First-principles data

According to r2SCAN+U, PbCoHBP2O9 (P-1) has a 2p orbital population per O atom (occupied states) of 5.0 and a VBM-referenced center of mass of the occupied O 2p partial DOS of -3.81 eV.
According to r²SCAN, Y3RhIr2Zn2In (Amm2) has a stiffness matrix element C11 of 143 GPa, a stiffness matrix element C12 of 101 GPa, a stiffness matrix element C13 of 99.7 GPa, a stiffness matrix element C22 of 154 GPa, a stiffness matrix element C23 of 91.5 GPa and a stiffness matrix element C33 of 161 GPa.